Within DFT-HSE06, a complex of an interstitial hydrogen atom and aluminum-site titanium in wurtzite AlN (P63mc, No. 186) (spin state with total moment 1 μB for defect charge +1 and 0 μB for defect charge 0, metastable form of the defect at charge 0) (remark: one charge is never the lowest (negative U); a lower electronic state was found) is found to have a (0/+) CTL above the VBM of 4.88 eV and a (0/+) CTL below the CBM of 0.72 eV.
Within DFT-r2SCAN, a complex of oxygen-site sulfur and oxygen-site nitrogen in quartz (SiO2) (P3221, No. 154) (lowest-energy structure taken separately for each charge) (remark: its two charges lie on unlike sites or axes; not checked against measurements) is found to have a (0/+) CTL above the VBM of 2.08 eV, a pressure coefficient of the (+1/0) transition level relative to the valence band maximum of 141 meV/GPa and a shift per unit pressure of the (+1/0) trap depth measured from the conduction band edge, EC − ET of -48 meV/GPa.
Titanium-site copper in rutile TiO2 (net spin moment: 1 μB for charge -2, 0 μB for charge -3) was studied in DD-r²SCAN (remark: depends on the cell's size), where its (3−/2−) CTL above the VBM equals 2.91 eV and its (3−/2−) CTL below the CBM equals 0.56 eV.
Within DFT-r2SCAN, an interstitial hydrogen atom in c-BN (net spin moment: 0 μB for charge +1, 1 μB for charge 0) (remark: this method missed its lab check) is found to have a (0/+) CTL above the VBM of 3.24 eV and a (0/+) CTL below the CBM of 1.75 eV.
Hafnium-site iridium in monoclinic HfO2 (P21/c, No. 14) was studied in DFT-HSE06 (remark: spin-orbit coupling matters here, and is left out; less sure for a partly filled d or f shell; an unsure finite-size correction; the host's gap may be too narrow), where its (5−/3−) CTL above the VBM equals 5.40 eV and its (5−/3−) CTL below the CBM equals 0.32 eV.
A complex of gallium-site zinc and gallium-site magnesium in β-Ga2O3 (lowest-energy structure taken separately for each charge) was studied in DFT-r2SCAN (remark: the pair may not be bound; its two charges lie on unlike sites or axes; not checked against measurements), where its (2−/−) CTL above the VBM equals 0.90 eV, its pressure coefficient of the (-1/-2) transition level relative to the valence band maximum equals 3 meV/GPa and its shift per unit pressure of the (-1/-2) trap depth measured from the conduction band edge, EC − ET equals 42 meV/GPa.
Within HISS, a zirconium-site vacancy in zircon (ZrSiO4) (spin state with total moment 0 μB for defect charge 0 and 1 μB for defect charge -1, metastable form of the defect at charge -1) (remark: one charge is never the lowest (negative U); this method missed its lab check) is found to have a (−/0) CTL above the VBM of 2.65 eV and a (−/0) CTL below the CBM of 4.76 eV.
Within DD-r²SCAN, zirconium-site zinc in monoclinic ZrO2 (net spin moment: 1 μB for charge -1, 0 μB for charge -2) (remark: one charge is never the lowest (negative U)) is found to have a (2−/−) CTL above the VBM of 1.46 eV and a (2−/−) CTL below the CBM of 4.55 eV.
Ni on Pt's site beside a vacancy of Se in free-standing monolayer 1T-PtSe2 was studied in dielectric-dependent range-separated hybrid r²SCAN (remark: such values missed their lab check), where its (0/+) CTL above the VBM equals 0.54 eV, its (0/+) CTL below the CBM equals 1.94 eV, its vacuum-aligned ε(+1/0) equals -5.90 eV, its (−/0) CTL above the VBM equals 1.55 eV, its (−/0) CTL below the CBM equals 0.92 eV and its vacuum-aligned ε(0/-1) equals -4.89 eV.
Gallium-site silver in ordered Ga0.125Al0.875N (Cm, No. 8) (atomically ordered alloy) was studied in r²SCAN with HSE06 band edges + a polaron self-interaction correction (remark: less sure for a partly filled d or f shell; the host's gap may be too narrow), where its (2−/−) CTL above the VBM equals 2.91 eV and its (2−/−) CTL below the CBM equals 2.32 eV.
Within DFT-HSE06, a complex of substitutional nitrogen and substitutional gallium in diamond-cubic Ge (lowest-energy structure taken separately for each charge) is found to have a (2−/−) CTL above the VBM of 0.69 eV, a pressure coefficient of the (-1/-2) transition level relative to the valence band maximum of 31 meV/GPa and a shift per unit pressure of the (-1/-2) trap depth measured from the conduction band edge, EC − ET of 20 meV/GPa.
Within DFT-HSE06, Sn on La's site in hexagonal La2O3 (P-3m1) (net spin 0 μB at charge -1 and 1 μB at charge -2, in a metastable form at charge -1) (remark: one charge is never the lowest (negative U); the host itself traps this carrier about as well) is found to have a (2−/−) CTL above the VBM of 4.90 eV and a (2−/−) CTL below the CBM of 0.34 eV.
Within HSE06 + a hydrogenic model with r²SCAN's band mass, cadmium-site lithium in zinc blende CdTe (F-43m, No. 216) (remark: spin-orbit coupling matters here, and is left out; not checked against measurements) is found to have a (−/0) CTL above the VBM of 0.07 eV and a (−/0) CTL below the CBM of 1.50 eV. As measured, CdTe (F-43m) has a defect level above the valence band of 58 meV (for Li, shallow acceptor, Cd site).
Within DD-r²SCAN, a complex of silicon-site scandium and silicon-site boron in 4H-SiC (lowest-energy structure taken separately for each charge) (remark: the pair may not be bound; not checked against measurements) is found to have a (2−/−) CTL above the VBM of 1.67 eV, a pressure coefficient of the (-1/-2) transition level relative to the valence band maximum of 9 meV/GPa and a shift per unit pressure of the (-1/-2) trap depth measured from the conduction band edge, EC − ET of -6 meV/GPa.
Ca on Mo's site in 2H-MoTe2 (P63/mmc) was studied in DFT-HSE06, where its (−/0) CTL above the VBM equals 0.10 eV, its (−/0) CTL below the CBM equals 1.11 eV, its (2−/−) CTL above the VBM equals 0.81 eV and its (2−/−) CTL below the CBM equals 0.40 eV.
Zinc-site rhenium in ordered Mg0.5Zn0.5O (Pmc21, No. 26) (atomically ordered alloy) was studied in r²SCAN with HSE06 band edges (remark: spin-orbit coupling matters here, and is left out; less sure for a partly filled d or f shell; a charge may not be stable; the host's gap may be too narrow), where its (+/2+) CTL above the VBM equals 3.10 eV, its (+/2+) CTL below the CBM equals 0.77 eV, its (0/+) CTL above the VBM equals 3.14 eV and its (0/+) CTL below the CBM equals 0.72 eV.
Within dielectric-dependent range-separated hybrid r²SCAN, Nb on Mo's site beside O on Se's site in free-standing monolayer 2H-MoSe2 (remark: such values missed their lab check) is found to have a (0/+) CTL above the VBM of 0.00 eV, a (0/+) CTL below the CBM of 2.44 eV, a vacuum-aligned ε(+1/0) of -5.99 eV, a (−/0) CTL above the VBM of 0.91 eV, a (−/0) CTL below the CBM of 1.52 eV and a vacuum-aligned ε(0/-1) of -5.07 eV.
Within DFT-HSE06, gallium-site bismuth in ZB GaAs (lowest-energy structure taken separately for each charge) is found to have a (+/2+) CTL above the VBM of 0.30 eV, a pressure coefficient of the (+2/+1) transition level relative to the valence band maximum of 6 meV/GPa and a shift per unit pressure of the (+2/+1) trap depth measured from the conduction band edge, EC − ET of 111 meV/GPa.
Gallium-site arsenic in zinc blende GaP (F-43m, No. 216) (lowest-energy structure taken separately for each charge) was studied in DD-r²SCAN (remark: not checked against measurements), where its (0/+) CTL above the VBM equals 1.18 eV, its pressure coefficient of the (+1/0) transition level relative to the valence band maximum equals 17 meV/GPa and its shift per unit pressure of the (+1/0) trap depth measured from the conduction band edge, EC − ET equals -35 meV/GPa.
Within DFT-HSE06, zinc-site silver in cubic ZnS (net spin moment: 1 μB for charge 0, 0 μB for charge -1) is found to have a (−/0) CTL above the VBM of 0.60 eV and a (−/0) CTL below the CBM of 2.78 eV. Measurements on ZnS (phase not stated) find a defect level above the valence band of 720 meV, or 0.72 eV (for Ag, acceptor).
Within DD-r²SCAN, Fe on Ga's site next to interstitial N in wurtzite GaN (P63mc) (in its lowest form at each charge) (remark: not checked against measurements) is found to have a (0/+) CTL above the VBM of 1.87 eV, a pressure coefficient of the (+1/0) transition level relative to the valence band maximum of -10 meV/GPa and a shift per unit pressure of the (+1/0) trap depth measured from the conduction band edge, EC − ET of 47 meV/GPa.
Oxygen-site silicon in rhombohedral LaAlO3 was studied in r²SCAN with HSE06 band edges (remark: r2SCAN misplaces the host's 4f levels; the host's gap may be too narrow), where its (0/2+) CTL above the VBM equals 3.60 eV and its (0/2+) CTL below the CBM equals 1.71 eV.
Within r²SCAN with HSE06 band edges + a polaron self-interaction correction, silicon-site magnesium in HfSiO4 (I41/amd, No. 141) (remark: the host's gap may be too narrow; the carriers probably lie mostly on the host's atoms) is found to have a (2−/−) CTL above the VBM of 1.90 eV and a (2−/−) CTL below the CBM of 5.35 eV.
A complex of an oxygen-site vacancy and hafnium-site magnesium in ordered Hf0.5Zr0.5O2 (Pc, No. 7) (O site, CN = 2 Hf + 1 Zr, ⟨d⟩ = 2.11 Å, M = 1 μB (q = -1) and 0 μB (q = -2), metastable geometry for q = -2) was studied in HISS (remark: this method missed its lab check), where its (2−/−) CTL above the VBM equals 5.49 eV and its (2−/−) CTL below the CBM equals 1.00 eV.